Simulation summary

With scalar-relativistic LDA, we obtain for an isolated pair of neutral Rh and Bi atoms (lowest electronic state found, head-on collision, by centre-of-mass energy) (remark: not checked against measurements; lacks spin-orbit coupling, which matters here) a distance of closest approach r0 at E = 1 eV of 1.882 Å, a distance of closest approach r0 at E = 3 eV of 1.826 Å, a distance of closest approach r0 at E = 10 eV of 1.697 Å, a distance of closest approach r0 at E = 30 eV of 1.516 Å and a distance of closest approach r0 at E = 100 eV of 1.260 Å.
Calculations on a free pair of neutral iron and tungsten atoms (energies in the center-of-mass system, collision at zero impact parameter, lowest state found) with scalar-relativistic ωB97M-V (remark: not checked against measurements) yield a distance of closest approach r0 at E = 300 eV of 0.841 Å, a distance of closest approach r0 at E = 1000 eV of 0.638 Å and a distance of closest approach r0 at E = 3000 eV of 0.4627 Å.
Calculations on a free pair of neutral silver and lead atoms (energies in the center-of-mass system, collision at zero impact parameter, lowest state found) with scalar-relativistic Hartree-Fock (remark: not checked against measurements; lacks spin-orbit coupling, which matters here) yield a distance of closest approach r0 at E = 1 eV of 2.262 Å, a distance of closest approach r0 at E = 3 eV of 2.079 Å, a distance of closest approach r0 at E = 10 eV of 1.820 Å, a distance of closest approach r0 at E = 30 eV of 1.567 Å and a distance of closest approach r0 at E = 100 eV of 1.286 Å.
Calculations on an isolated pair of neutral Cu and Os atoms (lowest electronic state found, head-on collision, by centre-of-mass energy) with scalar-relativistic CCSD(T) (remark: not checked against measurements; lacks spin-orbit coupling, which matters here; less sure, as one determinant describes the pair poorly) yield a distance of closest approach r0 at E = 3 eV of 1.765 Å and a distance of closest approach r0 at E = 10 eV of 1.570 Å.
Calculations on an isolated pair of neutral Be and Cs atoms (lowest electronic state found, head-on collision, by centre-of-mass energy) with scalar-relativistic Hartree-Fock (remark: not checked against measurements) yield a distance of closest approach r0 at E = 1 eV of 2.690 Å, a distance of closest approach r0 at E = 3 eV of 2.058 Å, a distance of closest approach r0 at E = 10 eV of 1.551 Å, a distance of closest approach r0 at E = 30 eV of 1.219 Å, a distance of closest approach r0 at E = 100 eV of 0.871 Å and a distance of closest approach r0 at E = 300 eV of 0.611 Å.
With scalar-relativistic CCSD(T), we obtain for an isolated pair of neutral K and La atoms (lowest electronic state found, head-on collision, by centre-of-mass energy) (remark: not checked against measurements) a distance of closest approach r0 at E = 1 eV of 2.533 Å, a distance of closest approach r0 at E = 3 eV of 2.231 Å, a distance of closest approach r0 at E = 10 eV of 1.877 Å, a distance of closest approach r0 at E = 30 eV of 1.526 Å, a distance of closest approach r0 at E = 100 eV of 1.164 Å and a distance of closest approach r0 at E = 300 eV of 0.872 Å.
With scalar-relativistic ωB97M-V, we obtain for a free pair of neutral calcium and yttrium atoms (energies in the center-of-mass system, collision at zero impact parameter, lowest state found) (remark: not checked against measurements) a distance of closest approach r0 at E = 1000 eV of 0.560 Å and a distance of closest approach r0 at E = 3000 eV of 0.3841 Å.
With scalar-relativistic Hartree-Fock, we obtain for a free pair of neutral potassium and vanadium atoms (energies in the center-of-mass system, collision at zero impact parameter, lowest state found) (remark: not checked against measurements) a distance of closest approach r0 at E = 3 eV of 2.101 Å, a distance of closest approach r0 at E = 10 eV of 1.632 Å, a distance of closest approach r0 at E = 30 eV of 1.299 Å, a distance of closest approach r0 at E = 100 eV of 0.959 Å, a distance of closest approach r0 at E = 300 eV of 0.714 Å and a distance of closest approach r0 at E = 1000 eV of 0.4821 Å.
With scalar-relativistic ωB97M-V, we obtain for a free pair of neutral lithium and strontium atoms (energies in the center-of-mass system, collision at zero impact parameter, lowest state found) (remark: not checked against measurements) a distance of closest approach r0 at E = 1 eV of 2.464 Å, a distance of closest approach r0 at E = 3 eV of 1.905 Å, a distance of closest approach r0 at E = 10 eV of 1.384 Å, a distance of closest approach r0 at E = 30 eV of 1.055 Å, a distance of closest approach r0 at E = 100 eV of 0.730 Å and a distance of closest approach r0 at E = 300 eV of 0.4994 Å.
With scalar-relativistic Hartree-Fock, we obtain for a free pair of neutral tin and lead atoms (energies in the center-of-mass system, collision at zero impact parameter, lowest state found) (remark: not checked against measurements) a distance of closest approach r0 at E = 300 eV of 1.044 Å, a distance of closest approach r0 at E = 1000 eV of 0.780 Å and a distance of closest approach r0 at E = 3000 eV of 0.572 Å.
With scalar-relativistic PBE0, we obtain for a free pair of neutral helium and sodium atoms (energies in the center-of-mass system, collision at zero impact parameter, lowest state found) (remark: not checked against measurements) a distance of closest approach r0 at E = 1000 eV of 0.1461 Å and a distance of closest approach r0 at E = 3000 eV of 0.0699 Å.
Calculations on a free pair of neutral beryllium and technetium atoms (energies in the center-of-mass system, collision at zero impact parameter, lowest state found) with scalar-relativistic LDA (remark: not checked against measurements) yield a distance of closest approach r0 at E = 1000 eV of 0.3533 Å and a distance of closest approach r0 at E = 3000 eV of 0.2131 Å.
With scalar-relativistic LDA, we obtain for a free pair of neutral magnesium and rubidium atoms (energies in the center-of-mass system, collision at zero impact parameter, lowest state found) (remark: not checked against measurements) a distance of closest approach r0 at E = 1 eV of 2.611 Å, a distance of closest approach r0 at E = 3 eV of 2.168 Å, a distance of closest approach r0 at E = 10 eV of 1.677 Å, a distance of closest approach r0 at E = 30 eV of 1.331 Å, a distance of closest approach r0 at E = 100 eV of 0.978 Å and a distance of closest approach r0 at E = 300 eV of 0.712 Å.
With scalar-relativistic r²SCAN, we obtain for a free pair of neutral magnesium and technetium atoms (energies in the center-of-mass system, collision at zero impact parameter, lowest state found) (remark: not checked against measurements) a distance of closest approach r0 at E = 300 eV of 0.727 Å, a distance of closest approach r0 at E = 1000 eV of 0.503 Å and a distance of closest approach r0 at E = 3000 eV of 0.3321 Å.
With scalar-relativistic MP2, we obtain for a free pair of neutral vanadium and osmium atoms (energies in the center-of-mass system, collision at zero impact parameter, lowest state found) (remark: not checked against measurements; lacks spin-orbit coupling, which matters here) a distance of closest approach r0 at E = 100 eV of 1.035 Å.
With scalar-relativistic PBE0, we obtain for a free pair of neutral manganese and tin atoms (energies in the center-of-mass system, collision at zero impact parameter, lowest state found) (remark: not checked against measurements) a distance of closest approach r0 at E = 1000 eV of 0.612 Å and a distance of closest approach r0 at E = 3000 eV of 0.4347 Å.